Computed values

| compound | case | method | remark | result |
|---|---|---|---|---|
| amorphous indium gallium zinc oxide with an atomic ratio of In:Ga:Zn = 2:2:1 | O atom (bonded to 2 In, 1 Ga and 1 Zn at 1.85 to 2.35 Å), no defects, quench #3 | r2SCAN with semicore states | such values missed their lab check; a learned potential made the glass | quadrupole coupling C_Q of ¹⁷O -1.94 MHz |
| underdense amorphous InGaZnO4 of density 4.75 g/cm³ | O atom (bonded to 1 In and 2 Zn at 1.85 to 2.07 Å), no defects, quench #3 | r2SCAN with semicore states | such values missed their lab check; a learned potential made the glass | quadrupole coupling C_Q of ¹⁷O 4.86 MHz |
| amorphous indium gallium zinc oxide with an atomic ratio of In:Ga:Zn = 4:2:3 | O atom (bonded to 1 In and 2 Ga; 2.85 Å from the defect) at interstitial H (charge -1; as a hydroxyl; nearest metals Zn at 2.3 Å, Ga at 2.5 Å, Zn at 2.6 Å, In at 2.8 Å and Zn at 2.9 Å) | LAK on r2SCAN geometries | such values missed their lab check; a learned potential made the glass; it may ionize in a larger cell; metals trap two of the electrons, and in HSE06 such forms are almost never as stable as charge +1; includes a lasting rearrangement of the glass | quadrupole coupling C_Q of ¹⁷O 5.70 MHz |
| amorphous In-Ga-Zn oxide (In:Ga:Zn = 1:1:4) | O atom (bonded to 1 In, 1 Ga and 1 Zn at 1.82 to 2.08 Å), defect-free, quenched sample 4 | LAK on r2SCAN geometries | such values missed their lab check; a learned potential made the glass | quadrupole coupling C_Q of ¹⁷O 4.75 MHz |
| amorphous indium gallium zinc oxide with an atomic ratio of In:Ga:Zn = 1:3:6 | O atom (bonded to 1 In, 1 Ga and 2 Zn; 2.41 Å from the defect) at an O vacancy holding one H (charge -1; as H on metal; the missing O was bonded to 2 In, 1 Ga and 1 Zn; nearest metals In at 2.0 Å, Zn at 2.0 Å, Ga at 2.5 Å, In at 2.6 Å and Zn at 3.1 Å) | r2SCAN | such values missed their lab check; a learned potential made the glass; the structure isn't a minimum in HSE06; metals trap two of the electrons, and in HSE06 such forms are almost never as stable as charge +1; includes a lasting rearrangement of the glass | quadrupole coupling C_Q of ¹⁷O -2.90 MHz; field-gradient asymmetry η 0.88 |
| amorphous Ga-Zn oxide (Ga:Zn = 5:1) | O atom (bonded to 2 Ga and 1 Zn; 2.60 Å from the defect) at an O vacancy holding one H (charge +1; as H on metal; the missing O was bonded to 3 Ga; nearest metals Ga at 2.0 Å, Ga at 2.4 Å, Ga at 2.5 Å, Ga at 3.1 Å and Zn at 3.5 Å) | r2SCAN | such values missed their lab check; a learned potential made the glass | quadrupole coupling C_Q of ¹⁷O 2.38 MHz; field-gradient asymmetry η 0.58 |
| amorphous indium gallium zinc oxide with an atomic ratio of In:Ga:Zn = 3:1:1 | O atom (bonded to 2 In, 1 Ga and 1 Zn; 2.24 Å from the defect) at an O vacancy (charge +2; the missing O was bonded to 2 In and 2 Zn; nearest metals Zn at 2.2 Å, In at 2.4 Å, In at 2.5 Å, Zn at 2.7 Å and Ga at 3.4 Å) | HSE06 on r2SCAN geometries | such values missed their lab check; a learned potential made the glass | quadrupole coupling C_Q of ¹⁷O -3.45 MHz |
| amorphous In-Ga-Zn oxide (In:Ga:Zn = 10:1:1) | O atom (bonded to 3 In; 3.19 Å from the defect) at interstitial H (charge -1; as a hydroxyl; nearest metals Zn at 2.5 Å, In at 2.6 Å, In at 2.7 Å, In at 3.4 Å and In at 3.6 Å) | r2SCAN | such values missed their lab check; a learned potential made the glass; it may ionize in a larger cell; metals trap two of the electrons, and in HSE06 such forms are almost never as stable as charge +1; includes a lasting rearrangement of the glass | quadrupole coupling C_Q of ¹⁷O 4.80 MHz; field-gradient asymmetry η 0.23 |
| amorphous In-Zn mixed oxide with a molar In-to-Zn ratio of 1:3 | O atom (bonded to 4 Zn at 1.98 to 2.01 Å), no defects, quench #2 | HSE06 on r2SCAN geometries | such values missed their lab check; a learned potential made the glass | quadrupole coupling C_Q of ¹⁷O 1.76 MHz |
| amorphous In-Zn oxide (In:Zn = 5:1) | O atom (bonded to 2 In and 1 Zn; 2.72 Å from the defect) at an O vacancy (charge +2; the missing O was bonded to 1 In and 2 Zn; nearest metals In at 2.4 Å, Zn at 2.4 Å, Zn at 2.7 Å, In at 3.6 Å and In at 3.7 Å) | HSE06 on r2SCAN geometries | such values missed their lab check; a learned potential made the glass | quadrupole coupling C_Q of ¹⁷O 5.22 MHz |
| amorphous In-Zn mixed oxide with a molar In-to-Zn ratio of 2:1 | O atom (bonded to 2 In and 2 Zn at 2.01 to 2.26 Å), no defects, quench #2 | LAK on r2SCAN geometries | such values missed their lab check; a learned potential made the glass; the sign means little, as η is near 1 | quadrupole coupling C_Q of ¹⁷O -2.39 MHz |
| amorphous In-Ga mixed oxide with a molar In-to-Ga ratio of 1:5 | O atom (bonded to 1 In and 2 Ga; 2.54 Å from the defect) at an O vacancy holding one H (charge +1; as H on metal; the missing O was bonded to 1 In and 3 Ga; nearest metals Ga at 2.0 Å, In at 2.3 Å, Ga at 2.4 Å, Ga at 2.9 Å and In at 3.6 Å) | HSE06 on r2SCAN geometries | such values missed their lab check; a learned potential made the glass | quadrupole coupling C_Q of ¹⁷O 4.75 MHz |
| amorphous indium gallium zinc oxide with an atomic ratio of In:Ga:Zn = 2:1:1 | O atom (bonded to 2 In, 1 Ga and 1 Zn; 3.52 Å from the defect) at an O vacancy holding one H (charge +1; as H on metal; the missing O was bonded to 3 In and 1 Zn; nearest metals Zn at 1.9 Å, In at 2.1 Å, In at 2.5 Å, In at 2.6 Å and Zn at 3.5 Å) | r2SCAN | such values missed their lab check; a learned potential made the glass | quadrupole coupling C_Q of ¹⁷O 2.40 MHz; field-gradient asymmetry η 0.64 |
| amorphous In-Ga-Zn oxide (In:Ga:Zn = 1:3:2) | O atom (bonded to 2 Ga and 1 Zn; 2.95 Å from the defect) at an O vacancy (charge +2; the missing O was bonded to 1 In, 1 Ga and 1 Zn; nearest metals In at 2.2 Å, Ga at 2.5 Å, Zn at 2.7 Å, Zn at 3.0 Å and Ga at 3.8 Å) | LAK on r2SCAN geometries | such values missed their lab check; a learned potential made the glass; includes a lasting rearrangement of the glass | quadrupole coupling C_Q of ¹⁷O 4.88 MHz |
| amorphous indium gallium zinc oxide with an atomic ratio of In:Ga:Zn = 4:1:1 | O atom (bonded to 2 In, 1 Ga and 1 Zn at 2.12 to 2.20 Å), no defects, quench #2 | HSE06 on r2SCAN geometries | such values missed their lab check; a learned potential made the glass; the sign means little, as η is near 1 | quadrupole coupling C_Q of ¹⁷O 1.80 MHz |
| amorphous indium gallium zinc oxide with an atomic ratio of In:Ga:Zn = 1:1:2 | O atom (bonded to 1 In, 1 Ga and 2 Zn; 3.03 Å from the defect) at interstitial H (charge -1; as H on metal; nearest metals Zn at 1.7 Å, In at 1.9 Å, Zn at 2.7 Å, Ga at 2.9 Å and Zn at 3.4 Å) | LAK on r2SCAN geometries | such values missed their lab check; a learned potential made the glass; usually not the lowest form at this charge; includes a lasting rearrangement of the glass | quadrupole coupling C_Q of ¹⁷O -3.83 MHz |
| amorphous In-Zn mixed oxide with a molar In-to-Zn ratio of 1:1 | O atom (bonded to 4 In at 2.12 to 2.33 Å), no defects, quench #3 | r2SCAN | such values missed their lab check; a learned potential made the glass | quadrupole coupling C_Q of ¹⁷O 2.37 MHz; field-gradient asymmetry η 0.89 |
| amorphous In-Ga oxide (In:Ga = 1:1) | O atom (bonded to 3 In and 1 Ga at 1.87 to 2.61 Å), defect-free, quenched sample 3 | HSE06 on r2SCAN geometries | such values missed their lab check; a learned potential made the glass | quadrupole coupling C_Q of ¹⁷O 3.67 MHz |
| amorphous In-Ga mixed oxide with a molar In-to-Ga ratio of 3:1 | O atom (bonded to 2 In and 1 Ga; 3.98 Å from the defect) at an O vacancy (charge 0; the missing O was bonded to 1 In and 2 Ga; nearest metals Ga at 2.0 Å, In at 2.0 Å, Ga at 2.7 Å, Ga at 3.2 Å and In at 3.5 Å) | HSE06 on r2SCAN geometries | such values missed their lab check; a learned potential made the glass | quadrupole coupling C_Q of ¹⁷O -4.76 MHz |
| Ga2O3 (amorphous) | O atom (bonded to 3 Ga; 3.01 Å from the defect) (the higher in coupling of 2 such) at an O vacancy holding two H (charge 0; as two H on metals; the missing O was bonded to 3 Ga; nearest metals Ga at 1.8 Å, Ga at 1.8 Å, Ga at 2.5 Å, Ga at 3.1 Å and Ga at 3.5 Å) | HSE06 on r2SCAN geometries | such values missed their lab check; a learned potential made the glass | quadrupole coupling C_Q of ¹⁷O 6.39 MHz |
| amorphous indium gallium zinc oxide with an atomic ratio of In:Ga:Zn = 1:4:1 | O atom (bonded to 3 Ga and 1 Zn; 3.06 Å from the defect) at interstitial H (charge +1; as a hydroxyl; nearest metals Ga at 2.5 Å, In at 2.7 Å, Ga at 2.8 Å, In at 3.1 Å and Ga at 3.2 Å) | LAK on r2SCAN geometries | such values missed their lab check; a learned potential made the glass | quadrupole coupling C_Q of ¹⁷O 2.87 MHz |
| amorphous indium gallium zinc oxide with an atomic ratio of In:Ga:Zn = 2:1:2 | O atom (bonded to 2 In, 1 Ga and 1 Zn at 1.84 to 2.30 Å), no defects, quench #4 | HSE06 on r2SCAN geometries | such values missed their lab check; a learned potential made the glass | quadrupole coupling C_Q of ¹⁷O -3.55 MHz |
| amorphous indium gallium zinc oxide with an atomic ratio of In:Ga:Zn = 5:1:3 | O atom (bonded to 3 In and 1 Zn; 3.63 Å from the defect) at an O vacancy (charge 0; the missing O was bonded to 2 In and 2 Zn; nearest metals Zn at 1.7 Å, Zn at 1.8 Å, In at 2.4 Å, In at 2.7 Å and Zn at 2.7 Å) | HSE06 on r2SCAN geometries | such values missed their lab check; a learned potential made the glass | quadrupole coupling C_Q of ¹⁷O 1.44 MHz |
| amorphous indium gallium zinc oxide with an atomic ratio of In:Ga:Zn = 1:2:1 | O atom (bonded to 3 Zn at 1.89 to 1.94 Å), no defects, quench #3 | HSE06 on r2SCAN geometries | such values missed their lab check; a learned potential made the glass | quadrupole coupling C_Q of ¹⁷O 3.45 MHz |